transition-state theory on optB88-vdW//r2SCAN+rVV10 run on amorphous SiO2 with 4.1 OH per nm², reaction [C4H12NSi]* + Mo(cht)(CO)3 → [C4H12NSi]Mo(cht)(CO)2* + CO (Mo(cht)(CO)3 = tricarbonyl(cycloheptatriene)molybdenum) at a full inhibitor layer of bis(dimethylamino)dimethylsilane (bound by SiMe2(NMe2)2 + H* → SiC4H12N* + C2H7N; 2.1 per nm²), 1.45 nm² cell, gas at 10 Pa (remark: not checked against measurements; from a constrained structure, not a true saddle; one patch of a glass that a learned potential made; the reference layer relaxed to a lower form; the slab has a lower form; with estimated vibrations) finished: Arrhenius activation energy referenced to the adsorbed state at 250 °C = 1.61 eV, log10 of the forward rate constant from the adsorbed state (s⁻¹) at 250 °C = -3.0, log10 of the reverse rate constant in s⁻¹ at 250 °C = 10.0, log10 of the reaction probability at 250 °C = -11.5
transition-state theory on ωB97M-V//r2SCAN+rVV10 run on H-capped silicon (100)-(2×1) surface, one H on each atom of the dimers, reaction Si-H* + RuCpEt(CO)2 → Si-RuEt(CO)2* + CpH (RuCpEt(CO)2 = dicarbonyl(cyclopentadienyl)(ethyl)ruthenium), at a gas pressure of 10 Pa, in a 1.18 nm² simulation cell (remark: r2SCAN+rVV10 missed its lab check on sticking probabilities) finished: Arrhenius activation energy referenced to the adsorbed state at 250 °C = 2.13 eV, log10 of the forward rate constant from the adsorbed state (s⁻¹) at 250 °C = -7.3, log10 of the reverse rate constant in s⁻¹ at 250 °C = 4.7, log10 of the reaction probability at 250 °C = -19.8
transition-state theory on rev-vdW-DF2//r2SCAN+rVV10 run on bare W(110) surface, reaction HfCl4 → HfCl3* + Cl* at a full inhibitor layer of 1,2,4-triazole (bound by triazole → C2H3N3*; 2.7 per nm²), at a gas pressure of 10 Pa, in a 1.48 nm² simulation cell (remark: not checked against measurements; with estimated vibrations) finished: Arrhenius activation energy referenced to the adsorbed state at 250 °C = 0.09 eV, log10 of the forward rate constant from the adsorbed state (s⁻¹) at 250 °C = 12.2, log10 of the reverse rate constant in s⁻¹ at 250 °C = 8.3, log10 of the site-normalised forward rate (s⁻¹) at 250 °C, reverse step neglected = 4.1
transition-state theory on optB88-vdW//r2SCAN+rVV10 run on bare Cu(111), reaction HfCp(NMe2)3 → C11H22HfN3* + H* (by C-H scission; HfCp(NMe2)3 = (cyclopentadienyl)tris(dimethylamido)hafnium) at a full inhibitor layer of pyrrole (bound by pyrrole → C4H4N* + ½ H2; 4.0 per nm²), less one molecule per cell,, 1.48 nm² cell, gas at 10 Pa (remark: not checked against measurements; with estimated vibrations) finished: Arrhenius activation energy referenced to the adsorbed state at 250 °C = 0.53 eV, log10 of the forward rate constant from the adsorbed state (s⁻¹) at 250 °C = 7.6, log10 of the reaction probability at 250 °C = -0.3
transition-state theory on rev-vdW-DF2//r2SCAN+rVV10 run on pristine TiN(100), reaction MoF6 → MoF5* + F*, at a gas pressure of 10 Pa, in a 1.16 nm² simulation cell (remark: this method missed its lab check on sticking probabilities; a structure isn't fully relaxed; the path was followed in a higher electronic state) finished: Arrhenius activation energy referenced to the adsorbed state at 250 °C = 0.42 eV, log10 of the forward rate constant from the adsorbed state (s⁻¹) at 250 °C = 9.2, log10 of the reverse rate constant in s⁻¹ at 250 °C = -8.3, log10 of the reaction probability at 250 °C = 0.0
transition-state theory on HSE06-D3(BJ)//r2SCAN+rVV10 run on a-HfO2 with a surface OH coverage of 6.7 per nm², reaction [C5H7O2]* + HfCl4 → Cl* + [C5H7O2]HfCl3* at a full inhibitor layer of acetylacetone (enol) (bound by Hacac + OH* → C5H7O2* + H2O; 3.3 per nm²), at a gas pressure of 10 Pa, in a 1.19 nm² simulation cell (remark: not checked against measurements; from a constrained structure, not a true saddle; one patch of a glass that a learned potential made; the top may be a constrained point on the way into the layer; with estimated vibrations) finished: Arrhenius activation energy referenced to the adsorbed state at 250 °C = 0.15 eV, log10 of the forward rate constant from the adsorbed state (s⁻¹) at 250 °C = 12.1, log10 of the site-normalised forward rate (s⁻¹) at 250 °C, reverse step neglected = 3.6
transition-state theory on ωB97M-V//r2SCAN+rVV10 run on amorphous Si3N4 slab terminated by F (4.3 per nm²) and NH (4.3 per nm²), reaction Mo(CO)6 → Mo(CO)5* + CO, at a gas pressure of 10 Pa, in a 1.16 nm² simulation cell (remark: r2SCAN+rVV10 missed its lab check on sticking probabilities; its edge-sharing tetrahedra may be unusually reactive; one patch of a glass that a learned potential made; the slab has a lower form) finished: Arrhenius activation energy referenced to the adsorbed state at 250 °C = 1.27 eV, log10 of the forward rate constant from the adsorbed state (s⁻¹) at 250 °C = 0.9, log10 of the reverse rate constant in s⁻¹ at 250 °C = 4.8, log10 of the reaction probability at 250 °C = -10.7
transition-state theory on r2SCAN+rVV10 run on bare Ru(0001) surface, reaction HfCp(NMe2)3 → C11H22HfN3* + H* (by C-H scission; HfCp(NMe2)3 = (cyclopentadienyl)tris(dimethylamido)hafnium) at a full inhibitor layer of iodoethane (bound by EtI → C2H4* + I* + ½ H2; 2.5 per nm²), less one molecule per cell,, at a gas pressure of 10 Pa, in a 1.57 nm² simulation cell (remark: not checked against measurements; with estimated vibrations) finished: Arrhenius activation energy referenced to the adsorbed state at 250 °C = 0.95 eV, log10(ν / s⁻¹) of the reaction out of the adsorbed state at 250 °C = 13.1, log10 of the forward rate constant from the adsorbed state (s⁻¹) at 250 °C = 3.9, log10 of the reverse rate constant in s⁻¹ at 250 °C = 6.8, log10 of the reaction probability at 250 °C = 0.0
transition-state theory on rev-vdW-DF2//r2SCAN+rVV10 run on native cobalt oxide, modelled as wurtzite CoO(0001) with 5.7 bridging OH/nm², reaction O-H* + HfCl4 → O-HfCl3* + HCl at a full inhibitor layer of acetylacetone (enol) (bound by Hacac + OH* → C5H7O2* + H2O; 2.8 per nm²), at a gas pressure of 10 Pa, in a 1.40 nm² simulation cell (remark: not checked against measurements; from a constrained structure, not a true saddle; the products lie above the transition state; this method nearly closes the oxide's gap; with estimated vibrations) finished: Arrhenius activation energy referenced to the adsorbed state at 250 °C = 0.64 eV, log10 of the forward rate constant from the adsorbed state (s⁻¹) at 250 °C = 6.9, log10 of the reaction probability at 250 °C = 0.0
transition-state theory on optB88-vdW//r2SCAN+rVV10 run on a-TiO2 with a surface OH coverage of 4.1 per nm², reaction O-H* + Ru(EtCp)2 → O-Ru(EtCp)* + EtCpH (Ru(EtCp)2 = bis(ethylcyclopentadienyl)ruthenium) at a full inhibitor layer of acetylacetone (enol) (bound by Hacac + OH* → C5H7O2* + H2O; 2.0 per nm²), less one molecule per cell,, at a gas pressure of 10 Pa, in a 1.46 nm² simulation cell (remark: not checked against measurements; one patch of a glass that a learned potential made; with estimated vibrations) finished: Arrhenius activation energy referenced to the adsorbed state at 250 °C = 2.25 eV, log10 of the forward rate constant from the adsorbed state (s⁻¹) at 250 °C = -8.9, log10 of the reverse rate constant in s⁻¹ at 250 °C = 1.3, Arrhenius activation energy for desorption of the gaseous product at 250 °C = 1.10 eV, 250 °C desorption rate constant of the gaseous product, as log10(k/s⁻¹) = 7.6, log10 of the reaction probability at 250 °C = -16.5
transition-state theory on HSE06-D3(BJ)//r2SCAN+rVV10 run on a-Al2O3 with a surface OH coverage of 7.2 per nm², reaction O-H* + Si2H6 → O-SiH3* + SiH4, at a gas pressure of 10 Pa, in a 1.11 nm² simulation cell (remark: r2SCAN+rVV10 missed its lab check on sticking probabilities; includes a surface proton's move; one patch of a glass that a learned potential made; other bonds change too; the slab has a lower form) finished: Arrhenius activation energy referenced to the adsorbed state at 250 °C = 0.85 eV, log10 of the forward rate constant from the adsorbed state (s⁻¹) at 250 °C = 3.4
transition-state theory on rev-vdW-DF2//r2SCAN+rVV10 run on Cu2O(100) with 5.6 bridging OH/nm² (model of native copper oxide), reaction O-H* + AlMe2(OiPr) → O-AlMe2* + iPrOH (AlMe2(OiPr) = isopropoxodimethylaluminium), at a gas pressure of 10 Pa, in a 1.43 nm² simulation cell (remark: this method missed its lab check on sticking probabilities; includes a rearrangement of the surface) finished: Arrhenius activation energy referenced to the adsorbed state at 250 °C = 0.39 eV, log10 of the forward rate constant from the adsorbed state (s⁻¹) at 250 °C = 9.7